| formula | space group | case | method | calculated Eg [eV] |
|---|---|---|---|---|
| ordered GeS₀.₅Se₀.₅ | - | 2D sheet | HSE06@PBE | 1.50 |
| intermetallic BaAg₂ | Imma | keeping the BaZn₂ lattice | HSE | 0.00 |
| ZrAgCu₂LiSe₄ | P4̄2m | applied [001]–[100] shear of +1.5% | HSE | 2.45 |
| Heusler AlRu₂Ti | - | - | HISS | 0.00 |